Computed values

ScAsS3 [Pnma]; DFT (r2SCAN); bulk modulus B_0: 67 GPa
zinc niobium sulfide (ZnNb4S8) [F-43m]; r²SCAN+rVV10; atomic volume: 19 A^3/atom
calcium lead sulfide (CaPbS2) [I41/amd]; DFT (r2SCAN); effective electron mass m_n* in the direction of lowest mass: 0.21 m_e; maximum directional electron effective mass: 1.16 m_e; DOS effective mass of electrons m_de: 0.91 m_e; energy separation to the next conduction band at the CBM: 0.00 eV; closest approach in energy of the next band to the lowest conduction band in the vicinity of the CBM: 0.00 eV; energy of the lowest opposite-spin conduction state above the conduction band minimum: 0.00 eV
SmAuBi2 [P4/nmm]; DFT (PBEsol); atomic volume: 26 A^3/atom
KNa8V3O3S9 [P21]; hybrid DFT (HSE06); total magnetic moment per atom: 0.0 Bohr magnetons per atom
MoTeO2F6 [Cm]; r²SCAN+rVV10; density: 4.07 g/cm^3; decomposition energy (negative if stable): 29 meV/atom; cohesive energy: 4.28 eV/atom
LiBiSiS4 [P4/nnc]; a learned potential, harmonic, on a structure that the potential relaxed and DFT didn't; lowest Γ-point optical phonon frequency from a machine-learned potential (negative if imaginary): -12 cm-1; MLIP highest zone-center phonon frequency without the non-analytical correction: 541 cm-1; lowest vibrational wavenumber among modes that double the unit cell (machine-learned force field, negative when imaginary): -39 cm-1; wavenumber of the largest imaginary mode from a machine-learned force field (written as negative, 0 if absent): -39 cm-1; highest phonon frequency from a machine-learned interatomic potential: 542 cm-1
magnesium rhenium carbide (MgReC2) [P63/mmc]; DFT (r2SCAN); modulus of elasticity in shear: 85 GPa; Young's modulus of elasticity: 227 GPa
MoO3-II; r²SCAN+rVV10; bulk modulus B_0: 61 GPa
barium bismuth tantalum oxide (Ba3Bi3TaO12) [R-3m]; DFT (r2SCAN); total magnetic moment per atom: 0.0 Bohr magnetons per atom
Sc4Ir7As6 [Im-3m]; DFT (r2SCAN); theoretical VBM–CBM gap: 0.0 eV
Ca7Si16O39 [R3]; DFT (r2SCAN); modulus of elasticity in shear: 34 GPa; Young's modulus of elasticity: 87 GPa
As2Te2Se [P21/c]; hybrid DFT (HSE06); theoretical VBM–CBM gap: 0.9 eV [experiment: As2Te2Se (amorphous): optical gap = 0.83 eV (298 K, glass; edge at 15% transmission, 0.178 cm thick (absorption about 8 cm-1), optical transmission)]
AlB2-type MgB2; linear response in PBEsol; EPC constant λ: 0.58 [experiment: electron–phonon coupling constant = 0.9 (by McMillan's formula, from measured Tc and average phonon energy, mu* = 0.1 assumed)]
Sc3SiSe2 [C2/m]; DFT (r2SCAN); density: 4.32 g/cm^3; decomposition energy (negative if stable): -4 meV/atom; cohesive energy: 5.17 eV/atom; electronic density of states at the Fermi level N(E_F): 0.33 per eV per atom
zinc cobalt oxide (ZnCo2O4) [P2/m]; r²SCAN, at 300 K with vibrations; equilibrium volume at room temperature (r2SCAN + phonons): 9.60 A^3/atom
Ti4GeSi7 [P-1]; DFT (r2SCAN); transport spin polarisation P_t (negative for minority spin): 0.00 %; minimum plasma energy ħω_p over all directions: 2.06 eV; intraband plasma frequency maximised over crystal directions: 3.37 eV; ρλ product: 27.0 10⁻¹⁶ Ω m²; resistivity–mean free path product along the most favorable axis: 21.5 10⁻¹⁶ Ω m²; highest ρλ among the transport axes: 47.4 10⁻¹⁶ Ω m²
calcium magnesium manganese oxide (CaMgMn2O4) [Pmn21]; DFT (r2SCAN); maximum longitudinal piezoelectric stress coefficient: 1.37 C/m²; d_33,max: 30.9 pC/N; maximum shear-mode piezoelectric charge coefficient: 38.8 pC/N; piezoelectric d coefficient for hydrostatic loading: 2.9 pC/N; algebraically smallest principal piezoelectric strain constant under a polar-axis field: -16.9 pC/N; highest e31,f of a substrate-clamped film: 1.69 C/m²
delafossite AuAlO2 [R-3m], temperature: 300; DFT (r2SCAN); r2SCAN Boltzmann-transport lattice thermal conductivity κ_l along the best-conducting direction at room temperature: 40.02 W/(m K); isotopically pure average lattice thermal conductivity at room temperature (r2SCAN, BTE): 38.21 W/(m K); relative weight of four-phonon processes in the scattering of heat-conducting phonons at room temperature (r2SCAN Boltzmann transport): 12.5 %; r2SCAN BTE mean free path Λ_50 at 50% thermal conductivity accumulation at room temperature: 47.1 nm; κ_ph,a (300 K, r2SCAN BTE): 40.02 W/(m K); b-axis lattice thermal conductivity at room temperature from the Boltzmann transport equation with r2SCAN: 40.02 W/(m K)
nickel gallium oxide (NiGa12O19) [R-3]; DFT (r2SCAN); formation energy from the elements: -2.0 eV/atom
fingerite (Cu11V6O26); Boltzmann equation in r²SCAN+U; wave-like tunneling fraction of the lattice thermal conductivity at room temperature from the Boltzmann transport equation with r2SCAN+U: 33.45 %; r2SCAN+U BTE mode-averaged phonon linewidth normalized by frequency at room temperature: 3.92 %
BaO3 [Aea2]; DFT (r2SCAN); modulus of elasticity in shear: 18 GPa; Young's modulus of elasticity: 49 GPa
AuScTe2 [P-3m1]; r²SCAN+rVV10; density: 8.09 g/cm^3; decomposition energy (negative if stable): 157 meV/atom; cohesive energy: 4.02 eV/atom
Li3MgUO4N [Cm]; hybrid DFT (HSE06); theoretical VBM–CBM gap: 3.1 eV